Computed values

Q: What does DFT (PBEsol) give for beta-MgAgSb [P4/nmm] (+0.75% biaxial strain in the (100) plane)?
A: The electronic DOS in a window of about ±0.2 eV centered on the Fermi energy is 0.143 states/eV per atom, the elastic strain energy is 0.740 meV atom⁻¹ and the mean in-plane stress (negative in compression) is 0.737 GPa.

Task: estimate the DFT (PBEsol) result for B2 Pt1 Rh1 [F222] (remark: doubtful: it relaxed to a cell whose proportions differ from the given one's by over 8%).
Answer: average volume per atom 13.2 Å³ per atom

Task: estimate the rev-vdW-DF2 result for Ag2 Ge1 Hg1 Te4 [I4̄2m] (+1.5% biaxial strain in the (100) plane).
Answer: elastic strain energy 1.388 meV atom⁻¹ and mean in-plane stress (negative in compression) 0.462 GPa

Q: What does EAM (force field) give for Pt2 Ta5 Ti1 [P4̄m2]?
A: The average volume per atom is 18.0 Å³ per atom.

Task: estimate the N12 result for ZnAc2O4 [I4/mmm] (remark: without LO-TO splitting).
Answer: highest Γ-point phonon frequency 616 cm^-1

Task: estimate the SevenNet-l3i5+D3(BJ) (machine-learned potential) result for Ba3 Ge2 O14 Sb1 Sc3 [P321].
Answer: lowest optical phonon frequency at Γ (imaginary shown as negative) -68.95 cm^-1

Q: What does DFT (PBEsol) give for Hf1 Pt4 Ta1 [Cmmm]?
A: The electronic DOS in a window of about ±0.4 eV centered on the Fermi energy is 0.403 states/eV per atom and the Γ-point frequency of the computational cell's topmost phonon branch is 175.3 cm^-1.

Q: What does HSE12+SOC give for HfZr2NbN4 [Pmm2]?
A: The theoretical band-gap energy is 0.00 eV.

Q: What does DFT (PBEsol) give for ordered Sn₀.₁₂₅Si₀.₈₇₅ [R3] (+4.5% biaxial strain in the (0001) plane)?
A: The elastic strain energy is 33.24 meV atom⁻¹ and the mean in-plane stress (negative in compression) is 5.682 GPa.

Task: estimate the DFT (PBEsol) result for BaNiPF [P4/nmm].
Answer: average volume per atom 18.1 Å³ per atom

Q: What does DFT (PBEsol) give for AuNiSn4 [P4/mmm]?
A: The average volume per atom is 22.3 Å³ per atom.

Task: estimate the DFT (r2SCAN) result for Cu1 P2 Sc3 Te2 [P4̄m2].
Answer: ρ_calc 4.086 g/cm³, mean distance to the closest neighbouring atom 2.582 angstrom, a 4.697 angstrom, length of lattice vector c 9.497 angstrom and mean distance between the scandium site and the 4 closest atoms 2.631 angstrom

Task: estimate the PET-OMat-S (machine-learned potential) result for Al6 Hf1 Os3 Ti2 [Imm2].
Answer: enthalpy of formation -0.48 eV per atom

Q: What does DFT (r2SCAN) give for Au1 Sn2 [R3̄m]?
A: The a is 4.657 angstrom, the length of lattice vector c is 12.13 angstrom, the ρ_calc is 9.503 g/cm³ and the mean distance to the closest neighbouring atom is 2.896 angstrom.
In experiments on Au1 Sn2 (ε, orthorhombic, Pbca), the density is 10.07 g/cm³.

Q: What does DFT (PBEsol) give for As1 Be4 Na4 P3 [I4mm] (remark: doubtful)?
A: The me* is 0.42 m_e.

Q: What does DFT (r2SCAN) give for TiPt2Ni [I-4m2]?
A: The enthalpy of formation is -0.76 eV per atom.

Task: estimate the PET-OMat-S (machine-learned potential) result for cadmium monoxide [Fm3̄m] (-1.2% biaxial strain in the (001) plane).
Answer: lowest optical phonon frequency at Γ (imaginary shown as negative) 192.0 cm^-1

Task: estimate the DFT (PBEsol) result for Ag4 Si1 [Im3̄m].
Answer: vL (polycrystal) 4.132 km s⁻¹, isotropic aggregate VS 2.110 km s⁻¹ and θD from the mean sound velocity 262.4 K

Task: estimate the DFT (PBEsol) result for C1 Ge6 Si1 [P3m1].
Answer: average volume per atom 19.7 Å³ per atom

Task: estimate the DFT (PBEsol) result for La1 Na1 Te2 [R3̄m] (remark: without LO-TO splitting).
Answer: highest Γ-point phonon frequency 154 cm^-1

Task: estimate the DFT (PBEsol) result for Ca2 O6 Pb1 Zr1 [R3].
Answer: average volume per atom 13.5 Å³ per atom

Task: estimate the DFT (r2SCAN) result for Al1 Li1 S4 Sn1 [I4̄].
Answer: lowest optical phonon frequency at Γ (imaginary shown as negative) 107.3 cm^-1

Task: estimate the MACE-MPA-0 (machine-learned potential) result for As1 Sb1 Sr2 Zn1 [P2₁/m].
Answer: enthalpy of formation -0.88 eV per atom

Q: What does PET-OMat-S (machine-learned potential) give for Sr2Au2PAs [P-6m2]?
A: The Voigt–Reuss–Hill shear modulus is 32.69 GPa, the Hill Young's modulus EH is 82.85 GPa, the elastic stiffness c11 is 132.2 GPa, the elastic stiffness c12 is 54.77 GPa, the elastic stiffness c13 is 28.82 GPa and the elastic stiffness c33 is 75.27 GPa.

Task: estimate the DFT (r2SCAN) result for Mg2AgInSe4 [I-42m].
Answer: a 6.076 angstrom, length of lattice vector c 11.77 angstrom, ρ_calc 4.488 g/cm³, mean distance to the closest neighbouring atom 2.591 angstrom, shortest In–X distance (X in the first shell) 2.597 angstrom and longest center-to-vertex distance in the In coordination polyhedron 2.597 angstrom

Q: What does DFT (r2SCAN) give for Br2 Cl4 Cs1 In1 Mg1 [C2]?
A: The me* is 0.82 m_e.

Q: What does PET-OMat-S (machine-learned potential) give for Co6 Lu1 Ti4 Zr1 [I4/mmm]?
A: The lowest optical phonon frequency at Γ (imaginary shown as negative) is 44.47 cm^-1.

Q: What does hybrid DFT (HSE06) give for Al1 In3 P2 Sb2 [Cm]?
A: The enthalpy of formation is -0.28 eV per atom.

Q: What does Stillinger-Weber (force field) give for zincblende zinc monosulfide?
A: The vL (polycrystal) is 5.136 km s⁻¹, the isotropic aggregate VS is 2.309 km s⁻¹ and the θD from the mean sound velocity is 286.8 K.
Experiment gives ZnS (F-43m) a longitudinal speed of sound of 5.38 km/s (sphalerite), a transverse speed of sound of 2.56 km/s (sphalerite, mean value for mineral) and a Debye temperature of 315 K (cubic, 300 K).

Q: What does DFT (r2SCAN) give for Cu4 Sb2 Sr1 [R3̄m]?
A: The average volume per atom is 19.4 Å³ per atom.

Task: estimate the rev-vdW-DF2 result for Al3 As2 In2 P3 [R3m].
Answer: theoretical smallest direct gap 0.951 eV

Task: estimate the PBEsol+DMFT result for Fe1 Mg1 Pt2 [P4/mmm] (+0.5% biaxial strain in the (001) plane).
Answer: largest lasting magnetic moment of any d shell in the paramagnetic regime 2.812 μB and maximum instantaneous local moment of a d shell 2.960 μB